| crystal | symmetry | functional | density of states within about 0.2 eV of the Fermi energy [states/eV per atom] |
|---|---|---|---|
| cubic V6IrAl | Pm-3 | HSE12 | 0.560 |